compound & space group & case & functional & remark & result \\
\hline
TlOsOCl₄ & #12 & - & HSE06 & - & mean density of states in a window of roughly ±0.2 eV centred on EF 0.296 states/eV per atom \\
PbCs₂Cl₂At₂(100) & #139 & 11.3 Å thick & PET-MAD-S 1.6 (machine-learned potential) & - & surface formation energy 0.15 J/m² \\
InPt₂SrSb(010) & #11 & 4.5 Å thick & PBEsol & - & E_vac − EF 3.23 eV \\
InTe & R-3m & sheet, 1 layer & optB86b-vdW & - & average electron effective mass 0.13 m₀ \\
α-SnS & - & Br at the S position, 1/16 substitution & HSE06 & doubtful: it includes the strain energy of another functional's geometry & energy of substitution 0.72 eV \\
Ni₂Rh₃InCo₁₀ & #6 & - & r2SCAN & - & formation enthalpy 0.07 eV per atom \\
NbRh & P4/mmm & Ta substituting for Nb, 1 in 16 & r2SCAN & - & energy of substitution -0.15 eV \\
KCNSe & P21/c & - & HSE06 & - & formation enthalpy -0.35 eV per atom \\